Computed values

- gaseous FNO, name: nitrosyl fluoride: binary-encounter-Bethe (BEB) theory on G0W0 levels//ωB97X-D3(BJ) (remark: not checked against measurements) peak position of the electron-impact ionization cross section 110 eV